First-principles data

We ran LAK on Pt2CuAl3 in #123 and found that its density of states within about 0.4 eV of the Fermi level is 0.269 states/eV per atom.
When Pt3Au6ZnHg2 in #35 (biaxial ε_∥ = -1%, (100) plane) is calculated with DFT (PBEsol), the density of states within about 0.4 eV of the Fermi level is 0.314 states/eV per atom and the mean in-plane stress, positive in tension is -1.156 GPa.
We ran r2SCAN-L on CoGe2 in #225 and found that its density of states within about 0.4 eV of the Fermi level is 0.547 states/eV per atom.
We ran DFT (PBEsol) on WCo3 in #139 and found that its density of states within about 0.4 eV of the Fermi level is 1.069 states/eV per atom, its spin polarisation near the Fermi level is -18.18 %, its highest zone-centre vibration of the computed cell is 279.7 cm⁻¹ and its largest spin moment on one atom is 0.935 μB.